PET-OMat-S (machine-learned potential) predicts that substitutional Ge on the Sb site in Y₂Sc₂CSb₂ (No. 139) (1-in-10 replacement) has a ΔE_sub of 0.26 eV.

HSE06 gives substitutional Br on the C site in tetragonal yttrium dicarbide (No. 139) (1-in-16 replacement) a ΔE_sub of 2.56 eV.